Task: estimate the transition-state theory on RPBE with r2SCAN+rVV10's prefactor result for the isolated Sb adatom on Cu(111) at an A step (square microfacet) (remark: the same calculation in r2SCAN+rVV10 missed its lab check on barriers; only a scale, as the barrier is under 3 kT).
Answer: k$_{terrace}$ per path for hopping (T = 25 °C) 2.6e+11 s⁻¹, k$_{terrace}$ per path for hopping (T = 100 °C) 3.7e+11 s⁻¹, k$_{terrace}$ per path for hopping (T = 250 °C) 5.7e+11 s⁻¹ and k$_{terrace}$ per path for hopping (T = 400 °C) 7.3e+11 s⁻¹

Q: What does transition-state theory on r2SCAN+rVV10 with PBEsol's prefactor give for a single Ir adatom at an A step (with a square microfacet) of Hf(0001) (remark: this method missed its lab check on barriers; the slab's magnetism may be an artefact)?
A: The k$_{terrace}$ per path for hopping (T = 25 °C) is 620000 s⁻¹, the k$_{terrace}$ per path for hopping (T = 100 °C) is 1.3e+07 s⁻¹, the k$_{terrace}$ per path for hopping (T = 250 °C) is 4.5e+08 s⁻¹ and the k$_{terrace}$ per path for hopping (T = 400 °C) is 3.1e+09 s⁻¹.

Q: What does transition-state theory on r2SCAN+rVV10 give for a single Ir adatom at a triangular-microfacet step edge (B step) on the (111) face of Au (remark: this method missed its lab check on barriers; the adatom is metastable, as it's lower once it enters or rearranges the surface; functionals disagree on its spin; only a scale, as the barrier is under 3 kT)?
A: The k$_{terrace}$ per path for hopping (T = 400 °C) is 1.7e+11 s⁻¹.